Calculated properties

1. MoO2(TeO3) (space group #14): r2SCAN+SOC SOC-induced valence-band spin splitting 0.00 meV, valence-band spin-splitting constant 0.00 eV Å, conduction-band spin splitting 0.00 meV, SOC-induced spin-splitting parameter α (conduction band) 0.00 eV Å